Computed values

1. K₂PdS₂ in Cmc2₁: r2SCAN (remark: without LO-TO splitting) highest zone-center phonon 324 cm-1
2. Sc2S3 in R-3c, +1.6% biaxial strain in the (11-20) plane: r2SCAN (remark: without LO-TO splitting) highest zone-center phonon 342 cm-1
3. Ag₃Ni in Pm3̄m: MACE-MPA-0 (machine-learned potential) (remark: without LO-TO splitting) highest zone-center phonon 171 cm-1
4. HMgPRa in P3m1: PET-MAD-S 1.6+D3(BJ) (machine-learned potential) (remark: without LO-TO splitting) highest zone-center phonon 1052 cm-1
5. K2ScSbTe3S in Pm, +1.2% uniaxial strain along [001]: PBEsol (remark: without LO-TO splitting) highest zone-center phonon 243 cm-1
6. MoFeCoPb in F-43m: PET-OMat-S (machine-learned potential) (remark: without LO-TO splitting) highest zone-center phonon 178 cm-1
7. AgAl₂CuS₂Te₂ in C2: PET-OMAD-S+D3(BJ) (machine-learned potential) (remark: without LO-TO splitting) highest zone-center phonon 413 cm-1
8. BeCd₂Te₄Zn in R3m, biaxially strained by +3% in the (0001) plane: PET-OMAD-S (machine-learned potential) (remark: without LO-TO splitting) highest zone-center phonon 463 cm-1
9. Ga₂RhRu in P4/mmm: PBEsol (remark: without LO-TO splitting) highest zone-center phonon 262 cm-1
10. C₄Hf₃Ta in Cmmm: MACE-MPA-0 (machine-learned potential) (remark: without LO-TO splitting) highest zone-center phonon 723 cm-1
11. Br₂Cl₂Cs₂Zn in I4/mmm: LDA (remark: without LO-TO splitting) highest zone-center phonon 187 cm-1
12. O₂SSc₂ in P3̄m1: r2SCAN (remark: without LO-TO splitting) highest zone-center phonon 521 cm-1